Calculated properties

With harmonic transition-state theory on r2SCAN+rVV10//rev-vdW-DF2, we obtain for the reaction Rh(acac)3* + H* → Rh(acac)2* + Hacac* on Rh(211) (Hacac: acetylacetone (enol), acac: acetylacetonate) (remark: the same calculation in rev-vdW-DF2 missed its lab check on barriers; the energy of spin polarization is rev-vdW-DF2's; the saddle is only one stage's, and another may be higher; DFT didn't follow the whole path; the slab's lower magnetic state isn't used) a log10 of the forward rate constant in s⁻¹ at 200 °C, per site at unit coverages of -3.2, a log10 of the forward rate constant in s⁻¹ at 300 °C, per site at unit coverages of -0.4, a log10 of the forward rate constant in s⁻¹ at 400 °C, per site at unit coverages of 1.6 and a base-10 logarithm of the per-site reverse rate constant in s⁻¹ at 300 °C and unit coverages of -21.0.
With r2SCAN-D4/SMD//B3LYP-D4, we obtain for Ge-H hydrolysis of GeH(GeH₃)(OH)-H by H2O (Ge cluster model, aqueous) (in neat water with 3 additional explicit waters, direct route without adduct formation) (remark: this method missed its lab check; the change with temperature is unreliable; ωB97M-V's barriers for Ge and SiGe are far above those from measured etch rates) a log10 of the per-bond transition state theory rate in s⁻¹ at 80 °C in pure H2O of -8.8 and a log10 of the per-bond transition state theory rate in s⁻¹ at 160 °C in pure H2O of -6.3.
With ωB97X-D3(BJ), we obtain for gaseous IrCl(PF3)⁻ (doublet, anion of: chloro(trifluorophosphine)iridium) an Ir–Cl distance of 2.333 angstrom, an Ir–P distance of 2.060 angstrom and a Cl–Ir–P valence angle of 179 deg.
With vdW-DF2, we obtain for CF₃COOH on clean Co(0001) (molecular adsorption, coverage 1.19 nm⁻²) a d_min(C_ads-Co_surf) of 1.99 angstrom.
Calculations on the gas-phase reaction SiH3Me → SiHMe + H2 with transition-state theory on CCSD(T)//PBE0-D3(BJ) (remark: not checked against measurements) yield a log10(k∞/s⁻¹) at 200 °C of -14.6, a log10(k∞/s⁻¹) at 300 °C of -9.5 and a log10(k∞/s⁻¹) at 400 °C of -6.0.
Calculations on the aqueous cleavage of the Ti-N bond of Ti(OOH)(OH)2-NHTi(OH)3 (a cluster model of titanium nitride in peroxide) by OH⁻ (3 additional explicit water molecules, 1 M etchant, hydrolysis) with ωB97M-V/C-PCM//B3LYP-D4 (remark: this method missed its lab check; the metal has fewer neighbors than in many solids, so may react far more easily than its film; the metal may hold too few waters; ωB97M-V's barriers on metals are below measured ones; forms with a further bridge, which can be much lower, were left out) yield an overall free-energy barrier ΔG‡ (25 °C, largest climb from the reactants or any earlier minimum) of 1.1 kJ mol⁻¹ and a log10 of the pseudo-first-order Eyring rate constant per bond in s⁻¹ at 25 °C and 1 mol/L etchant of 12.6.
With scalar-relativistic r2SCAN, we obtain for the fluorine–iron neutral-atom pair in isolation (lowest-energy spin-unrestricted solution found) a S² expectation value at an internuclear distance of 0.4 Å of 3.76, a S² expectation value at an internuclear distance of 0.45 Å of 3.75, a S² expectation value at an internuclear distance of 0.5 Å of 3.75, a S² expectation value at an internuclear distance of 0.6 Å of 3.75, a S² expectation value at an internuclear distance of 0.7 Å of 3.75 and a S² expectation value at an internuclear distance of 0.8 Å of 3.75.
With vdW-DF2, we obtain for HNEt2 adsorbed on bare NiSi(010), in the setting Pnma, whose b is the shortest axis (molecular adsorption, coverage 0.89 nm⁻²) (remark: the thin slab distorts; the surface is metastable, as it has a lower form) a d_min(N_ads-Si_surf) of 2.08 angstrom.
Calculations on HfCl4 adsorbed on a full inhibitor layer of pivalic acid (bound by tBuCOOH + OH* → C5H9O2* + H2O; 2.8 per nm²), less one molecule per cell, on a-SiO₂ (4.1 OH/nm²) (in-plane cell area 1.45 nm²) with transition-state theory on HSE06-D3(BJ)//r2SCAN+rVV10 (remark: not checked against measurements; one patch of a glass that a learned potential made; the slab has a lower form; with estimated vibrations) yield an Arrhenius parameter Ea of molecular desorption at 250 °C of 1.30 eV, a log10 of the first-order rate constant for molecular desorption in s⁻¹ at 150 °C of 2.0, a log10 of the first-order rate constant for molecular desorption in s⁻¹ at 250 °C of 5.0 and a log10 of the first-order rate constant for molecular desorption in s⁻¹ at 350 °C of 7.0.
Calculations on an inhibitor layer of ethanol (bound by EtOH → C2H5O* + ½ H2) on bare W(110) slab (in-plane cell area 1.48 nm²) with r2SCAN+rVV10 (remark: this method missed its lab check on layers' densities and losses) yield a coverage at saturation, defined by site exhaustion or by further molecules gaining over 1.2 eV less than the first of 6.7 molecules per nm².
Calculations on the reaction CH2CHC(O)CHCCC* + O* → CH2CC(O)CHCCC* + OH* on Ir(211) with r2SCAN+rVV10//rev-vdW-DF2 (remark: the same calculation in rev-vdW-DF2 missed its lab check; the barrier may be far too high, as the path may not begin at the reactant's lowest pose) yield an activation energy relative to the separately adsorbed reactants of 2.44 eV.
With RPBE//rev-vdW-DF2, we obtain for surface-bound NbI₂ on silicon-terminated NbSi₂(10-12) (remark: the same calculation in rev-vdW-DF2 missed its lab check; the surface itself rearranges) a formation energy referenced to solid Nb and gas-phase HI and H₂ of -2.78 eV.
With rev-vdW-DF2, we obtain for P_Mo in MoSi₂(110) (tetragonal, Mo/Si termination, site depth 2.3 Å) (relaxed P position: off-site) (remark: metastable, as a structure with a displaced host atom lies lower) a height of P relative to the top atomic plane of the clean surface of -1.23 angstrom, an off-centre displacement of the phosphorus atom of 1.18 angstrom, a P–Si NN distance of 2.28 angstrom, a P–Mo NN distance of 2.51 angstrom, a Bader charge on P of -0.88 e and a Δr_max (host atoms) of 0.84 angstrom.
With B2GP-PLYP-D3(BJ)//ωB97X-D3(BJ), we obtain for the gas-phase dissociative electron attachment e⁻ + RhCp(PMe3) → Rh(PMe3)⁻ + Cp (remark: not checked against measurements; a ground state's spin is unsure) a reaction threshold energy from thermochemistry at 0 K of 2.33 eV.
With HSE06, we obtain for near-interface oxygen vacancy in a-HfO₂/a-Al₂O₃ (1.0 Å from interface 2 in a-Al₂O₃, coordinated by 2 Al and 1 Hf) (remark: one site in one model; a metastable level; this method missed its lab check; includes rebonding) a vertical charge transition level above the VBM of amorphous HfO₂ (charge +1 → 0) of 5.08 eV, an E(q = 0, geometry of q = +1) − E(q = 0, relaxed geometry) of 1.72 eV, a vertical charge transition level above the VBM of amorphous HfO₂ (charge 0 → +1) of 1.77 eV, an E(q = +1, geometry of q = 0) − E(q = +1, relaxed geometry) of 1.59 eV and a ΔQ between the relaxed geometries of charge states +1 and 0 of 13.5 amu^½ Å.
Calculations on a single Rh adatom on freestanding graphene with one C vacancy, lattice expanded 2% in both in-plane directions with rev-vdW-DF2 on r2SCAN+rVV10 geometries (remark: not checked against measurements; leaving the opening costs more) yield an Eb for penetration through the sheet, from the landing site of 2.88 eV.
With LAK on r2SCAN geometries, we obtain for a Zn atom (bonded to 4 O at 1.89 to 2.07 Å) in amorphous Ga-Zn-O with Ga:Zn = 1:2 (no defects, quench #2) (remark: such values missed their lab check; a learned potential made the glass; the sign means little, as η is near 1) an electric quadrupole interaction constant C_Q(⁶⁷Zn) of 22.1 MHz.
Calculations on H₂O₂ + GeH(OH)₂(GeH₃) → H₂O + GeH(OH)₂(OGeH₃) (in water) (1 mol dm⁻³ in pure water, undissociated forms, no explicit solvent) with PBE0-D3(BJ)/SMD//B3LYP-D4 (remark: checked against only a few measurements) yield a change in Gibbs energy on reaction at 25 °C of -357.1 kJ mol⁻¹.
Calculations on a C atom (in C4F5; bonded to F and 2 C) of reacted hexafluorobutadiene (split into C4F5 (on Co and Si) and F (on Si)) on CoSi₂(111) (bare, Si-Co-Si termination) (adsorbed at a surface density of 0.91 × 10¹⁴ per cm²) with r2SCAN on r2SCAN+rVV10 geometries (remark: other products may be lower) yield an initial-state Bader charge of C (no core hole) of 0.37 e, a final-state partial charge on C from Bader analysis, including the charge of the core hole of -0.52 e and an increase in the adsorbate's Bader electron population with the core hole (an overestimate of the charge transfer) of 0.77.
Calculations on dissociative electron ionisation of an isolated SeCl(NH₂) molecule into SeCl⁺, neutral NH₂ and 2 outgoing electrons with B2GP-PLYP-D3(BJ)//ωB97X-D3(BJ) (remark: not checked against measurements) yield a reaction threshold energy from thermochemistry at 0 K of 11.82 eV.
Calculations on Zr on Al's site in Al3Zr (space group I4/mmm) (the 4e Al site, D023 structure) with r2SCAN + dilute-defect thermodynamics (remark: not checked against measurements) yield a low-T effective defect formation energy, E_f^eff, for the on-stoichiometry crystal of 1.64 eV.
With HISS, we obtain for a vacancy of Zr in monoclinic ZrO2 (space group P21/c) (net spin 0 μB at charge -2 and 1 μB at charge -3, in a metastable form at charge -2) (remark: one charge is never the lowest (negative U); a lower electronic state was found; such values missed their lab check) an E(q = -2, Req of q = -3) − E(q = -2, Req of q = -2) of 3.23 eV.
With r2SCAN+rVV10, we obtain for the band of the bend of GeH bonded to two Ge (one mode per cell) at the reacting site after the step GeH3* → GeH* + H2(g) (at two bonded surface atoms (Ge-GeH3 and Ge-H)) on Si(110) with adsorbed H covering the rest of the surface (1.3 nm² per periodic cell) (remark: the product may have lower forms) a harmonic vibrational frequency of 558 cm^-1 and a harmonic frequency with H replaced by D of 402 cm^-1.
Calculations on glide on (111) with slip vector 1/6[11-2] in BAs (space group F-43m) (glide-set plane, 2% in-plane biaxial tension) with r2SCAN (remark: not checked against measurements) yield an unstable stacking fault energy γ_usf with relaxation only normal to the slip plane of 2279 mJ/m², a position of the unstable stacking fault as a fraction of the slip vector (normal relaxation only) of 0.5, a maximum restoring stress, relaxation along the plane normal only of 38.57 GPa and a generalized stacking fault energy (GSFE) at the end of the slip path, relaxed only normal to the fault plane of 102 mJ/m².